Within r²SCAN, a self-trapped hole in Li4Ca2MgSi2N6 [C2/m] is found to have an E_trap of 0.39 eV, a level position above the VBM of 1.23 eV and a structural distortion energy ΔE_dist of 0.84 eV.
A small electron polaron in orthorhombic ZnSiN2 [#33] was studied in r²SCAN (remark: no self-trapped carrier was found), where its E_trap equals 0.00 eV.
A small electron polaron in monoclinic GeSi2O6 [#15] was studied in r²SCAN, where its E_trap equals 0.81 eV, its level depth from the CBM (E_CBM − E) equals 3.16 eV, its structural distortion energy ΔE_dist equals 2.35 eV and its barrier height for site-to-site hopping equals 0.81 eV.
A self-trapped electron in Si2Se3S [Cm] was studied in r2SCAN+rVV10 (remark: no self-trapped carrier was found), where its E_trap equals 0.00 eV.
Within r2SCAN+rVV10, a self-trapped electron in Ca2SiSe4 [Pnma] is found to have an E_trap of 0.07 eV, a level depth from the CBM (E_CBM − E) of 0.65 eV, a structural distortion energy ΔE_dist of 0.58 eV and a barrier height for site-to-site hopping of 0.07 eV.
Within r²SCAN, a small hole polaron in layered perovskite BaLa2In2O7 is found to have an E_trap of 0.32 eV, a level position above the VBM of 1.30 eV, a structural distortion energy ΔE_dist of 0.98 eV and a barrier height for site-to-site hopping of 0.24 eV.
A small hole polaron in tetragonal Na5Pr4Si4O16F [#82] was studied in r²SCAN, where its E_trap equals 1.01 eV, its level position above the VBM equals 2.59 eV, its structural distortion energy ΔE_dist equals 1.58 eV and its barrier height for site-to-site hopping equals 0.07 eV.
A small electron polaron in monoclinic Ba6Sc2Al4O15 [#13] was studied in r²SCAN (remark: the carrier may be free), where its E_trap equals 0.38 eV, its level depth from the CBM (E_CBM − E) equals 1.62 eV and its structural distortion energy ΔE_dist equals 1.24 eV.